First-principles data

Compound	Space group	Functional	Small-sphere absorption in water over the 400–700 nm range [μm²/μm³]	Small-sphere absorption in water over the 700–1350 nm range [μm²/μm³]
HfIr3Al2	P4/mmm	r²SCAN	13	9.9